{"formula": "SrSc₂S₄", "sg": "Pnma", "case": "Sr-on-Sc antisite, site 4c at 0.06 0.25 0.39", "xc": "r2SCAN with HSE06 band edges", "remark": "further charges may be stable", "(0/-) level relative to the valence band maximum [eV]": 0.29, "(0/-) level's depth below the conduction band minimum [eV]": 2.04}
{"formula": "α-zinc diphosphide(001) surface", "sg": "P4₃2₁2", "case": "Zn termination above P, from the bulk band edges", "xc": "HSE06", "E_vac − E_CBM [eV]": 3.19}
{"formula": "ZrTeSe", "sg": "P-3m1", "case": "random-alloy phase", "xc": "r2SCAN+rVV10", "V/N [A^3/atom]": 28.8}
{"formula": "MnAu₄(110) surface", "sg": "I4/m", "case": "Au termination above Au and Mn", "xc": "r2SCAN", "azimuthally averaged tensile surface stress [N/m]": 1.4}
{"formula": "TiGeSe₄", "sg": "Cmc2₁", "xc": "r2SCAN+rVV10", "shortest Se–Se bond length [Å]": 2.32, "Ge–Se nearest-neighbor distance [Å]": 2.44, "Ti–Se nearest-neighbor distance [Å]": 2.63}
{"formula": "Cu₂CdSnSe₂S₂", "sg": "Fmm2", "case": "Sb substitutional on Sn", "xc": "r2SCAN with HSE06 band edges", "(+/0) level relative to the valence band maximum [eV]": 0.65, "(+/0) level's depth below the conduction band minimum [eV]": 0.21}
{"formula": "CsNi₂F₆(111) surface", "sg": "Fd-3m", "case": "3 F termination above Cs", "xc": "r2SCAN", "work function [eV]": 6.27}
{"formula": "Hf₂ZrPt₄Sb₄", "sg": "I-42m", "case": "Ge substitutional on Sb, site 4e at 0 0 0.27", "xc": "HSE06", "(0/-) level relative to the valence band maximum [eV]": 0.02, "(0/-) level's depth below the conduction band minimum [eV]": 1.45}
{"formula": "Sr₄Hf₁.₄₂₉Ti₁.₅₇₁O₁₀", "sg": "I4/mmm", "case": "random-alloy phase", "xc": "r2SCAN", "alloy formation energy relative to the end members [meV/atom]": 4.2, "ΔH_mix/[x(1 − x)] [eV per shared site]": 0.096, "theoretical density [g/cm^3]": 6.10, "(V − V_Vegard)/V_Vegard [%]": -0.2}
{"formula": "magnesium pyrovanadate (Mg₂V₂O₇)", "sg": "P-1", "case": "Mo substitutional on vanadium, site 2i at 0.46 0.15 0.36", "xc": "DD-RSH-CAM", "remark": "further charges may be stable", "(+/0) level relative to the valence band maximum [eV]": 2.89, "(+/0) level's depth below the conduction band minimum [eV]": 3.65}
{"formula": "monoclinic HfO2", "sg": "P21/c", "case": "interstitial F next to interstitial H", "xc": "r2SCAN", "remark": "F_i–H_i can rearrange into a lower defect", "metastable (0/-) level relative to the valence band maximum [eV]": 4.72, "metastable (-/2-) level relative to the valence band maximum [eV]": 2.54}
{"formula": "Sr6Y2Al4O15", "sg": "C2", "case": "(100) surface, ending in O over SrYO and Al, from the bulk band edges", "xc": "r2SCAN", "E_vac − E_CBM [eV]": -0.09}